* europium titanate (EuTiO3) (space group #221), at 12 GPa: DFT-PBEsol largest spin moment on one atom 6.483 μB